Formula & Space group & Case & Theory & Log10 of Cu's ionic conductivity (or its upper limit) at 600 K in the perfect crystal, in dynamics under a potential corrected by DFT [S/cm] & Activation energy of Cu's diffusion in the perfect crystal, in dynamics under a potential corrected by DFT [eV] \\
\hline
Cu$_{3}$KS$_{2}$ & C2/m, No. 12 & element: Cu, temperature: 600, vacancies: 0 & PET-MAD corrected by r²SCAN, by classical dynamics & -0.17 & 0.12 \\